formula & space group & functional & remark & result \\
\hline
orthorhombic ordered Sn$_{0.5}$Si$_{1.5}$GeC & Fmm2, #42 & MACE-MPA-0 (machine-learned potential) & doubtful: it relaxed to a cell whose proportions differ from the given one's by over 8% & polycrystalline shear modulus in the Voigt-Reuss-Hill approximation 27.81 GPa; Young's modulus E in the Hill approximation 75.89 GPa; Voigt-Reuss-Hill Poisson ratio ν$_{VRH}$ 0.364; polycrystalline P-wave velocity 5.302 km/s; polycrystalline shear wave velocity 2.448 km/s; Θ$_D$ (elastic) 321.6 K \\
Hf2PdNi3Al2 & P3m1 & PET-OMat-S (machine-learned potential) & - & polycrystalline shear modulus in the Voigt-Reuss-Hill approximation 60.15 GPa; Young's modulus E in the Hill approximation 159.2 GPa; C$_{11}$ 235.6 GPa; C$_{12}$ 115.6 GPa; C$_{13}$ 100.8 GPa; C$_{33}$ 244.0 GPa \\
Co2PtNi2 & R-3m & PET-OMat-S (machine-learned potential) & - & polycrystalline shear modulus in the Voigt-Reuss-Hill approximation 101.2 GPa; Young's modulus E in the Hill approximation 258.7 GPa; C$_{11}$ 368.4 GPa; C$_{12}$ 134.0 GPa; C$_{13}$ 96.78 GPa; C$_{33}$ 356.8 GPa \\
orthorhombic ScIrAl$_2$ & Cmcm, #63 & SevenNet-0 (machine-learned potential) & - & polycrystalline shear modulus in the Voigt-Reuss-Hill approximation 21.20 GPa; Young's modulus E in the Hill approximation 59.69 GPa; Voigt-Reuss-Hill Poisson ratio ν$_{VRH}$ 0.408; polycrystalline P-wave velocity 4.402 km/s; polycrystalline shear wave velocity 1.736 km/s; Θ$_D$ (elastic) 227.0 K \\
monoclinic Sc$_4$AsTe$_4$ & C2/m, #12 & PET-OMat-S (machine-learned potential) & - & polycrystalline shear modulus in the Voigt-Reuss-Hill approximation 33.71 GPa; Young's modulus E in the Hill approximation 81.95 GPa; Voigt-Reuss-Hill Poisson ratio ν$_{VRH}$ 0.216; polycrystalline P-wave velocity 4.187 km/s; polycrystalline shear wave velocity 2.521 km/s; Θ$_D$ (elastic) 278.0 K \\
Cd3Y3Au2Ag & P-62m & MACE-MPA-0 (machine-learned potential) & - & polycrystalline shear modulus in the Voigt-Reuss-Hill approximation 25.18 GPa; Young's modulus E in the Hill approximation 67.51 GPa; C$_{11}$ 106.6 GPa; C$_{12}$ 51.62 GPa; C$_{13}$ 62.23 GPa; C$_{33}$ 76.07 GPa \\
tetragonal Y$_2$SiGeO$_7$ & P4$_3$, #78 & HSE06 & - & polycrystalline shear modulus in the Voigt-Reuss-Hill approximation 65.89 GPa; Young's modulus E in the Hill approximation 172.4 GPa; ΔE$_{mix}$ vs. P43212 Y$_2$Ge$_2$O$_7$ and P43212 Y$_2$Si$_2$O$_7$ 0.921 meV atom⁻¹; Voigt-Reuss-Hill Poisson ratio ν$_{VRH}$ 0.308; polycrystalline P-wave velocity 7.130 km/s; polycrystalline shear wave velocity 3.752 km/s \\
trigonal ordered KHgAs$_{0.5}$Sb$_{0.5}$ & P3m1, #156 & PET-OMat-S (machine-learned potential) & - & polycrystalline shear modulus in the Voigt-Reuss-Hill approximation 13.13 GPa; Young's modulus E in the Hill approximation 32.54 GPa; C$_{11}$ 64.30 GPa; C$_{12}$ 23.59 GPa; C$_{13}$ 6.20 GPa; C$_{33}$ 21.16 GPa \\